First-principles data

Crystal & Symmetry & Case & Method & Lowest optical phonon at the zone centre (negative if imaginary) [cm⁻¹] \\
\hline
ZrPd5In & P4/mmm & - & MACE-MPA-0 (machine-learned potential) & 91.34 \\
C$_6$H$_8$N$_2$O$_2$ & #14 & 4 GPa & rVV10 & 70.69 \\